compound; space group; case; method; result
La3ScIr8; R3m, No. 160; -; DFT (r2SCAN); "interband ε_2 at 0.5 eV 96; interband ε_2 at 0.75 eV 71; interband ε_2 at 1 eV 61; interband ε_2 at 1.25 eV 53; interband ε_2 at 1.5 eV 53; interband ε_2 at 2 eV 32"
V12RuGe3; Pmmm, No. 47; -; DFT (r2SCAN); "interband ε_2 at 3 eV 20; interband ε_2 at 5 eV 10"
Sr2In4Ga3Al; P-4m2, No. 115; -; DFT (r2SCAN); "Ga 4p electron count per atom (filled states) 2.4; centroid of the occupied Ga 4p PDOS (E_F = 0) -3.13 eV; Al 3p electron count per atom (filled states) 2.1; centroid of the occupied Al 3p PDOS (E_F = 0) -3.31 eV"
PdGa5; P21/m; -; DFT (r2SCAN); "absorption cross section per particle volume (C_abs/V) for a small sphere immersed in water, 400 to 700 nm 9.5 μm²/μm³; absorption cross section per particle volume (C_abs/V) for a small sphere immersed in water, 700 to 1350 nm 3.3 μm²/μm³"
Ti7Mn2; C2/m, No. 12; -; DFT (r2SCAN); "C44 38.7 GPa; C55 58.9 GPa; C66 60.7 GPa; C15 -16.4 GPa; C25 4.5 GPa; C35 10.4 GPa"
Nb4Al; Fmmm, No. 69; -; DFT (r2SCAN); "partial DOS of Nb 4d states at E_F per eV and Nb atom 0.85; partial DOS of Al 3p states at E_F per eV and Al atom 0.24"
Cu2(SO4)3; R-3, No. 148; -; DFT (r2SCAN); saturation magnetization 0.23 T
NpRhIr2B2; Cmmm, No. 65; 237Np Mössbauer parameters; DFT (r2SCAN); Np isomer shift relative to NpAl2 3 mm/s
Ca4Ni3C4N; C2/m, No. 12; -; DFT (r2SCAN); "Ni 3d electron count per atom (filled states) 8.8; centroid of the occupied Ni 3d PDOS (E_F = 0) -2.38 eV; C 2p electron count per atom (filled states) 3.3; centroid of the occupied C 2p PDOS (E_F = 0) -5.05 eV; N 2p electron count per atom (filled states) 4.5; centroid of the occupied N 2p PDOS (E_F = 0) -5.94 eV"
CaB2C2; I4/mcm, No. 140; -; DFT (r2SCAN); "electric field gradient (EFG) V_zz at calcium nuclei -0.37 ×10²¹ V/m²; η of the EFG at Ca 0.00; magnitude of C_Q(Ca) 0.369 MHz; highest-frequency Ca NQR line 0.079 MHz; electric field gradient (EFG) V_zz at boron nuclei 2.66 ×10²¹ V/m²; η of the EFG at B 0.13"
Li2TcO3; C2/c, No. 15; -; r2SCAN shifted to the HSE06 gap; "direct absorption edge (α = 1 μm⁻¹) 3.15 eV; theoretical E_onset − E_g 0.09 eV; direct absorption edge (α = 10 μm⁻¹) 3.26 eV; direct contribution to the absorption coefficient at 589 nm 0.00 per μm; ideal solar cell efficiency for a 0.5 μm thick absorber with direct absorption only 3.0 %"
Rb2HfW3O12; R-3m; -; DFT (r2SCAN); "average Bader charge of Rb 0.93 e; average Bader charge of Hf 2.75 e; average Bader charge of W 3.20 e; average Bader charge of O -1.18 e"
Rb7K5O6; Amm2; -; r2SCAN+rVV10; average electron effective mass 0.41 m0
Mn3PtS8; R-3m, No. 166; -; r2SCAN+rVV10; "Mn 3d electron count per atom (filled states) 5.2; occupied Mn 3d band center relative to the valence band maximum -3.41 eV; Pt 5d electron count per atom (filled states) 8.1; occupied Pt 5d band center relative to the valence band maximum -4.24 eV; S 3p electron count per atom (filled states) 4.5; occupied S 3p band center relative to the valence band maximum -3.10 eV"
Y4Pd12Ga; Im-3m, No. 229; -; DFT (r2SCAN); "interband ε_2 at 3 eV 14; interband ε_2 at 5 eV 7.2"
NiPt3Al; Cmcm, No. 63; -; DFT (r2SCAN); "saturation magnetization 0.20 T; spin polarisation P(E_F) -36 %"